First-principles data

InCuRh2 (Fm-3m) / DFT-r2SCAN / distance between the nearest rhodium and copper atoms: 2.67 Å / distance between the nearest rhodium and indium atoms: 2.67 Å
Zn6Cu3Rh (P21/m) / DFT-r2SCAN / distance between the nearest copper and zinc atoms: 2.50 Å / distance between the nearest rhodium and zinc atoms: 2.58 Å / nearest-neighbour Zn–Zn distance: 2.60 Å
SnCdRb2Br6 (R-3) / r2SCAN+rVV10 / distance between the nearest cadmium and bromine atoms: 2.76 Å / distance between the nearest tin and bromine atoms: 2.92 Å / distance between the nearest rubidium and bromine atoms: 3.43 Å
Al4CaBa (P-3m1) / DFT-r2SCAN / nearest-neighbour Al–Al distance: 2.82 Å / distance between the nearest calcium and aluminum atoms: 3.33 Å / distance between the nearest barium and aluminum atoms: 3.43 Å